First-principles data

Fm-3m Al(100) on Fm-3m RbI(100); r2SCAN+rVV10; shortest film–substrate distance 3.33 Å; interface dipole potential step ΔV 0.632 eV
amorphous SiO₂/HfO₂ gate stack with 50% Li–50% Tm oxide dipole layer; DFT-r2SCAN (remark: a learned potential made the glass); threshold voltage shift -0.656 V; increase in total thickness (Δd) 1.71 Å; formation energy per cation from the crystalline oxide -0.299 eV